DFT results

crystal & symmetry & case & functional & remark & result \\
\hline
tungsten film growth reaction W(CO)6(g) + 6 O3(g) → W(s) + 6 CO2(g) + 6 O2(g) & - & - & ωB97M-V with measured sublimation enthalpies & this method missed its lab check & reaction enthalpy at 298 K -26.44 eV \\
rupture of the silicon–oxygen bond of the low-k organosilicate model compound Si(CH3)F2-OSiH3 by the HF2⁻ anion in an aqueous medium & - & 1 M etchant, 3 more waters treated explicitly, associative channel, distinct from the lowest-lying path found & ωB97M-V/C-PCM//B3LYP-D4 & this method missed its lab check; the vibrations don't confirm a saddle & Gibbs free energy barrier at 25 °C (largest rise from the reactants or any preceding minimum) 58.5 kJ mol⁻¹ \\
monoclinic zirconia & - & nearest-neighbor Nb_Zr–V_O pair, charge +1, on the O site with 3 Zr at 2.05 to 2.16 Å, atom: O with 1 Nb at 1.90 Å and 2 Zr at 2.15 to 2.28 Å, 1.9 Å from the defect & PBEsol ΔSCF on r2SCAN geometries & such values missed their lab check & O 1s binding energy shift with respect to the corresponding site in the pristine bulk 0.72 eV; O 1s binding energy minus its site-averaged value in the defect-free lattice 0.49 eV \\
aluminum phosphide (111) & F-43m & one face of a slab cut with steps, 19.0 Å thick, lateral cell 7.74 by 7.74 Å, included angle 60°, Al lying 0.09 Å under that face's outermost atom & r2SCAN meta-GGA & may depend on the slab's thickness & q_Bader 2.04 e; nearest Al–P separation 2.284 angstrom \\
W(110)/m-HfO2(010)/W(110) stack with 5.6 extra O atoms per nm² & - & Hf atom (bonded to 8 O at 2.01 to 2.36 Å; bonded to the added O; 3.1 Å into the monoclinic HfO2(010) from the electrode's outer plane) at interstitial O (1.3 Å outside the electrode's outer plane) in a stack & LAK ΔSCF on r2SCAN geometries & atoms' shifts narrowly missed their lab check; one small model of the interface; a final state screened by an electron from the metal, up to 1 eV under the poorly screened one; the frozen core made Hf's shifts 21% too large in test molecules & change in the same atom's Hf 4f binding energy on introducing the defect 0.56 eV \\
Pca2₁ Hf0.5Zr0.5O2 with Y on 9.38% and V on 9.38% of the cation sites & - & zero stress, one Hf13Zr13Y3V3O64 special quasirandom structure (SQS) & r2SCAN+rVV10 & not checked against measurements; the polar phase is strongly distorted & lattice parameter a 5.324 angstrom; b 5.040 angstrom; lattice parameter c 5.087 angstrom \\
4H-silicon carbide & P63mc & nearest-neighbor Mg_Si–O_i pair, polytype 4H, quasicubic (k) site of the Si sublattice, defect charge +1, total spin 1/2, local symmetry ≈ C1 & DD-PBE0 on HSE06 geometries & - & spin population summed over all C atoms 0.90 electrons; spin population summed over all Mg atoms 0.06 electrons; spin population summed over all O atoms 0.00 electrons; spin population summed over all Si atoms 0.04 electrons \\
Ni3Si & Pm-3m & interstitial Zn & optB86b-vdW on r2SCAN geometries & not checked against measurements; it pushes an atom of Ni off its site & solution energy of Zn relative to bulk Zn 3.54 eV \\